First-principles data

* amorphous InGaZnO_x (In/Ga/Zn molar ratio 1/3/6), O atom (bonded to 1 In, 1 Ga and 2 Zn; 2.41 Å from the defect) at an O vacancy holding one H (charge -1; as H on metal; the missing O was bonded to 2 In, 1 Ga and 1 Zn; nearest metals In at 2.0 Å, Zn at 2.0 Å, Ga at 2.5 Å, In at 2.6 Å and Zn at 3.1 Å): r2SCAN (remark: such values missed their lab check; a learned potential made the glass; the structure isn't a minimum in HSE06; metals trap two of the electrons, and in HSE06 such forms are almost never as stable as charge +1; includes a lasting rearrangement of the glass) ¹⁷O quadrupole coupling C_Q (eQV_zz/h) -2.90 MHz, asymmetry parameter of the nuclear quadrupole interaction 0.88
* amorphous InGaZnO4 of low density (4.75 g/cm³), O atom (bonded to 1 Ga and 2 Zn at 1.83 to 2.04 Å), defect-free, quenched sample 7: r2SCAN (remark: such values missed their lab check; a learned potential made the glass) ¹⁷O quadrupole coupling C_Q (eQV_zz/h) 4.53 MHz, asymmetry parameter of the nuclear quadrupole interaction 0.63
* amorphous InGaZnO_x (In/Ga/Zn molar ratio 1/1/2), O atom (bonded to 1 In and 3 Zn; 3.92 Å from the defect) at interstitial H (charge -1; as a hydroxyl; nearest metals Zn at 2.4 Å, Zn at 2.5 Å, Zn at 2.6 Å, In at 2.8 Å and Zn at 3.1 Å): r2SCAN (remark: such values missed their lab check; a learned potential made the glass; it may ionize in a larger cell; metals trap two of the electrons, and in HSE06 such forms are almost never as stable as charge +1; the sign means little, as η is near 1) ¹⁷O quadrupole coupling C_Q (eQV_zz/h) 2.73 MHz, asymmetry parameter of the nuclear quadrupole interaction 0.94
* amorphous In-Ga-Zn oxide (In:Ga:Zn = 4:2:3), O atom (bonded to 1 In, 1 Ga and 2 Zn at 1.90 to 2.19 Å), defect-free, quenched sample 1: LAK on r2SCAN geometries (remark: such values missed their lab check; a learned potential made the glass) ¹⁷O quadrupole coupling C_Q (eQV_zz/h) 2.54 MHz
* amorphous In-Ga-Zn oxide (In:Ga:Zn = 3:2:1), O atom (bonded to 2 In and 1 Ga; 3.90 Å from the defect) at interstitial H (charge +1; as a hydroxyl; nearest metals Ga at 2.4 Å, In at 2.6 Å, Zn at 2.6 Å, Ga at 2.8 Å and In at 3.1 Å): LAK on r2SCAN geometries (remark: such values missed their lab check; a learned potential made the glass) ¹⁷O quadrupole coupling C_Q (eQV_zz/h) 4.43 MHz
* amorphous In-Ga-Zn oxide (In:Ga:Zn = 4:1:1), O atom (bonded to 3 In and 1 Ga at 1.94 to 2.55 Å), defect-free, quenched sample 4: HSE06 on r2SCAN geometries (remark: such values missed their lab check; a learned potential made the glass) ¹⁷O quadrupole coupling C_Q (eQV_zz/h) 3.16 MHz
* amorphous InGaZnO_x (In/Ga/Zn molar ratio 5/1/6), O atom (bonded to 2 In, 1 Ga and 1 Zn; 3.48 Å from the defect) at an O vacancy (charge 0; the missing O was bonded to 2 In, 1 Ga and 1 Zn; nearest metals Ga at 1.6 Å, In at 1.8 Å, Zn at 2.3 Å, In at 2.7 Å and In at 3.5 Å): LAK on r2SCAN geometries (remark: such values missed their lab check; a learned potential made the glass) ¹⁷O quadrupole coupling C_Q (eQV_zz/h) 2.41 MHz
* amorphous InGaZnO_x (In/Ga/Zn molar ratio 10/1/1), O atom (bonded to 4 In; 3.34 Å from the defect) at an O vacancy (charge 0; the missing O was bonded to 3 In; nearest metals In at 1.9 Å, In at 2.0 Å, In at 2.3 Å, In at 3.5 Å and In at 3.8 Å): r2SCAN (remark: such values missed their lab check; a learned potential made the glass; it may ionize in a larger cell) ¹⁷O quadrupole coupling C_Q (eQV_zz/h) 2.63 MHz, asymmetry parameter of the nuclear quadrupole interaction 0.78